DFT results

With r2SCAN, we obtain for ordered Hf0.8Zr0.2Rh (#123) an unscreened Drude plasma energy of 5.27 eV, a minimum unscreened plasma energy over polarizations of 3.05 eV, an energy of the lowest plasmon mode of 12.20 eV, a plasmonic quality factor −ε1/ε2 at 633 nm of 0.49, a solar absorptivity of the opaque material of 39 % and a T_vis of a 10 nm film of 47 %.
With r2SCAN, we obtain for ordered Hf0.25Zr0.75 (#194) an electric field gradient Vzz at Hf of 9.17 ×10²¹ V/m², an asymmetry parameter η of the Hf EFG tensor of 0.00, an abs(CQ) for Hf of 747 MHz, a maximum hafnium nuclear quadrupole resonance (NQR) frequency of 160 MHz, an electric field gradient Vzz at Zr of 4.70 ×10²¹ V/m² and an asymmetry parameter η of the Zr EFG tensor of 0.18.
With HSE06, we obtain for KPa2S3 (#194) a size of the largest magnetic moment inside any protactinium atomic sphere of 0.10 μ_B.
With r2SCAN, we obtain for Sr2PtCuN (#123) (remark: metallic, and in good metals electrons carry most of the heat) a B/G of 1.87, a longitudinal speed of sound of 4.17 km s⁻¹, a S-wave velocity VS of 2.33 km s⁻¹, a mean acoustic wave velocity of 2.60 km s⁻¹, a T_Debye of 282 K and a minimum lattice contribution to the thermal conductivity of 0.66 W/(m K).